HSE06 predicts that Sn₂TeS [Pmc2₁] has a theoretical electronic band gap of 0.43 eV.
r²SCAN predicts that Hf₂TiZn [P4/mmm] has an E_form of -0.10 eV atom⁻¹.